Calculated properties

- Sc7P3 (P6_3mc), neutral native Sc interstitial (Sc_i), simulation box of 40 atoms: r2SCAN max. displacement of host atoms 0.688 Å